Calculated properties

Compound	Symmetry	System	Method	Result
WV<sub>2</sub>TaTe<sub>8</sub>	Imm2	-	rVV10	density of states within about 0.4 eV of the Fermi level 0.567 states/eV per atom; spin polarisation near the Fermi level -5.11 %; largest spin moment on one atom 1.007 μB
ZnPt<sub>4</sub>Mg<sub>3</sub>	I4/mmm	neutral Zn vacancy, 32-atom cell	r2SCAN	density of states within about 0.4 eV of the Fermi level 0.233 states/eV per atom